Simulation summary

At the PBEsol ΔSCF on r2SCAN+rVV10 geometries level, a surface Zn atom (bonded to 4 O, and to O of the adsorbate; 1.1 Å below the adsorbate-free surface's top heavy atom) beside the adsorbed product of the step OH* + CF3COOH → O2CCF3* + H2O on hydroxylated wurtzite ZnO(0001), with 5.6 bridging OH per nm² (coverage 0.92 per nm²) (remark: its lab check passed, but had no case like this; the slab has an unscreened polarization field; the slab's own field lowers the top's lines by roughly 0.2 eV against the substrate's; its calibration, in a metal, may not carry over; the product may have lower forms) shows a binding energy Eb of the zinc 2p3/2 level with respect to the vacuum level of the surface without adsorbates (calibrated to one measured line) of 1024.46 eV.
According to HSE06 ΔSCF on r2SCAN+rVV10 geometries, a surface Zn atom (bonded to 3 O, and to Cl of the adsorbate; 1.7 Å below the adsorbate-free surface's top heavy atom) beside intact adsorbed HfCl4 on clean amorphous InGaZnO4 surface (coverage 0.86 per nm²) (remark: its lab check passed, but had no case like this; one small patch, and a learned potential made the glass; its calibration, in a metal, may not carry over) has a binding energy Eb of the zinc 2p3/2 level with respect to the vacuum level of the surface without adsorbates (calibrated to one measured line) of 1027.90 eV.